First-principles data

HSE06 hybrid DFT run on cubic yttrium(III) oxide [Ia-3], V_O-V_O, most favourable atomic arrangement for each defect charge (remark: not checked against measurements) finished: lowest eigenvalue of the elastic dipole tensor in charge state 0 (positive for lattice expansion) = 1.1 eV, intermediate eigenvalue of the elastic dipole tensor in charge state 0 (positive for lattice expansion) = 2.2 eV, elastic dipole tensor, max. principal value (q = 0, > 0 for expansion) = 2.6 eV
HSE06 hybrid DFT run on zincblende SiGe [F-43m], Cd_Si, ordered alloy, lowest-energy configuration for each charge state (remark: the spin is unsure; not checked against measurements) finished: lowest eigenvalue of the elastic dipole tensor in charge state 0 (positive for lattice expansion) = 3.8 eV, intermediate eigenvalue of the elastic dipole tensor in charge state 0 (positive for lattice expansion) = 3.8 eV, elastic dipole tensor, max. principal value (q = 0, > 0 for expansion) = 11.6 eV
DFT (PBEsol) run on beta-Ga2O3 [C2/m], interstitial Ar, in the lowest form on its migration path (remark: not checked against measurements) finished: lowest eigenvalue of the elastic dipole tensor in charge state 0 (positive for lattice expansion) = 12.7 eV, intermediate eigenvalue of the elastic dipole tensor in charge state 0 (positive for lattice expansion) = 19.5 eV, elastic dipole tensor, max. principal value (q = 0, > 0 for expansion) = 23.4 eV
r2SCAN meta-GGA run on hcp Ru [P63/mmc], Ta on Ru's site next to a vacancy of Ru, in the lowest form on its migration path (remark: a rival form or path lies close; the same calculation in PBEsol missed its lab check) finished: lowest eigenvalue of the elastic dipole tensor (positive for lattice expansion) = -2.7 eV, second-largest principal component of the elastic dipole tensor (positive if the defect expands the lattice) = -1.1 eV, largest eigenvalue of the defect force-dipole tensor (positive when the defect expands the lattice) = 2.7 eV
r2SCAN meta-GGA run on wurtzite gallium mononitride, V_Ga, most favourable atomic arrangement for each defect charge (remark: not checked against measurements) finished: lowest principal elastic dipole moment at charge -1 and E_F = E_v (positive sign: defect expands the lattice) = 0.9 eV, elastic dipole P_mid (intermediate eigenvalue, positive for outward expansion of the crystal), charge -1, E_F = VBM = 1.0 eV, most positive principal value of the elastic dipole tensor for charge state -1, Fermi level pinned at the VBM (positive for an expansive defect) = 6.4 eV
HSE06 hybrid DFT run on diamond cubic Si [Fd-3m], Ni on Si's site, in its lowest form at each charge (remark: the spin is unsure) finished: lowest principal elastic dipole moment at charge -1 and E_F = E_v (positive sign: defect expands the lattice) = -11.5 eV, elastic dipole P_mid (intermediate eigenvalue, positive for outward expansion of the crystal), charge -1, E_F = VBM = -4.9 eV, most positive principal value of the elastic dipole tensor for charge state -1, Fermi level pinned at the VBM (positive for an expansive defect) = 2.9 eV
DD-r2SCAN run on c-indium sesquioxide, Os_In, most favourable atomic arrangement for each defect charge (remark: the supercell may bias an open shell's anisotropy; not checked against measurements) finished: lowest principal elastic dipole moment at charge +3 and E_F = E_v (positive sign: defect expands the lattice) = -0.5 eV, elastic dipole P_mid (intermediate eigenvalue, positive for outward expansion of the crystal), charge +3, E_F = VBM = -0.1 eV, most positive principal value of the elastic dipole tensor for charge state +3, Fermi level pinned at the VBM (positive for an expansive defect) = 1.5 eV
HSE06 hybrid DFT run on cubic diamond (carbon), Co_C, most favourable atomic arrangement for each defect charge finished: lowest principal elastic dipole moment at charge -1 and E_F = E_v (positive sign: defect expands the lattice) = 16.1 eV, elastic dipole P_mid (intermediate eigenvalue, positive for outward expansion of the crystal), charge -1, E_F = VBM = 29.9 eV, most positive principal value of the elastic dipole tensor for charge state -1, Fermi level pinned at the VBM (positive for an expansive defect) = 29.9 eV
DD-r2SCAN run on monoclinic indium gallium zinc oxide [P2/m], Mn_Ga, ordered cation sublattice, most stable configuration taken separately for each charge state (remark: the supercell may bias an open shell's anisotropy; not checked against measurements) finished: lowest eigenvalue of the elastic dipole tensor in charge state 0 (positive for lattice expansion) = -1.7 eV, intermediate eigenvalue of the elastic dipole tensor in charge state 0 (positive for lattice expansion) = 2.6 eV, elastic dipole tensor, max. principal value (q = 0, > 0 for expansion) = 3.7 eV
HSE06 hybrid DFT run on wurtzite aluminium nitride [P6₃mc], C_N-Ti_Al, most favourable atomic arrangement for each defect charge (remark: not checked against measurements) finished: lowest eigenvalue of the elastic dipole tensor in charge state 0 (positive for lattice expansion) = 3.7 eV, intermediate eigenvalue of the elastic dipole tensor in charge state 0 (positive for lattice expansion) = 10.0 eV, elastic dipole tensor, max. principal value (q = 0, > 0 for expansion) = 10.0 eV
r2SCAN meta-GGA run on HfO2 [Pca21], interstitial In, in the lowest form on its migration path (remark: depends on the cell's size; not checked against measurements) finished: lowest principal elastic dipole moment at charge +3 and E_F = E_v (positive sign: defect expands the lattice) = 26.3 eV, elastic dipole P_mid (intermediate eigenvalue, positive for outward expansion of the crystal), charge +3, E_F = VBM = 31.9 eV, most positive principal value of the elastic dipole tensor for charge state +3, Fermi level pinned at the VBM (positive for an expansive defect) = 50.5 eV
DFT (PBEsol) run on wurtzite ZnO [P63mc], interstitial Sn, in the lowest form on its migration path (remark: a rival form or path lies close; not checked against measurements) finished: lowest principal elastic dipole moment at charge +2 and E_F = E_v (positive sign: defect expands the lattice) = 23.6 eV, elastic dipole P_mid (intermediate eigenvalue, positive for outward expansion of the crystal), charge +2, E_F = VBM = 25.7 eV, most positive principal value of the elastic dipole tensor for charge state +2, Fermi level pinned at the VBM (positive for an expansive defect) = 28.0 eV
HSE06 hybrid DFT run on monoclinic zirconium oxide, Oᵢ, most favourable atomic arrangement for each defect charge (remark: not checked against measurements) finished: lowest principal elastic dipole moment at charge -2 and E_F = E_v (positive sign: defect expands the lattice) = -3.1 eV, elastic dipole P_mid (intermediate eigenvalue, positive for outward expansion of the crystal), charge -2, E_F = VBM = 2.4 eV, most positive principal value of the elastic dipole tensor for charge state -2, Fermi level pinned at the VBM (positive for an expansive defect) = 8.4 eV
DD-r2SCAN run on cubic scandium(III) oxide [Ia-3], F_O-V_O, most favourable atomic arrangement for each defect charge (remark: not checked against measurements) finished: lowest principal elastic dipole moment at charge -1 and E_F = E_v (positive sign: defect expands the lattice) = 4.2 eV, elastic dipole P_mid (intermediate eigenvalue, positive for outward expansion of the crystal), charge -1, E_F = VBM = 6.6 eV, most positive principal value of the elastic dipole tensor for charge state -1, Fermi level pinned at the VBM (positive for an expansive defect) = 9.5 eV
DD-r2SCAN run on 3C-SiC [F-43m], Mn on Si's site, in its lowest form at each charge (remark: not checked against measurements) finished: lowest eigenvalue of the elastic dipole tensor in charge state 0 (positive for lattice expansion) = 2.1 eV, intermediate eigenvalue of the elastic dipole tensor in charge state 0 (positive for lattice expansion) = 2.1 eV, elastic dipole tensor, max. principal value (q = 0, > 0 for expansion) = 9.6 eV
DD-r2SCAN run on alpha-aluminium oxide [R-3c], Oᵢ-Oᵢ, most favourable atomic arrangement for each defect charge (remark: not checked against measurements) finished: lowest eigenvalue of the elastic dipole tensor in charge state 0 (positive for lattice expansion) = 25.7 eV, intermediate eigenvalue of the elastic dipole tensor in charge state 0 (positive for lattice expansion) = 33.8 eV, elastic dipole tensor, max. principal value (q = 0, > 0 for expansion) = 64.7 eV